Simulation summary

formula & space group & system & theory & result \\
\hline
potassium oxide (K2O) & #136 & - & DFT (PBEsol) & CBM effective mass 0.37 mₑ \\
AsSeCl & C2/m & - & PET-MAD-S 1.6+D3(BJ) (machine-learned potential) & Voigt–Reuss–Hill shear modulus 8.14 GPa; VRH-averaged elastic modulus E 21.64 GPa; Poisson's ratio (Hill) 0.329 \\
ZrZnIn & #194 & - & DFT-LDA & volume 18.2 Å³/atom \\
Ga3AlN4 & #121 & -4.5% uniaxial strain along [001], other dimensions held & r2SCAN meta-GGA & lowest zone-center optical phonon frequency (negative if imaginary) 212.5 cm^-1 \\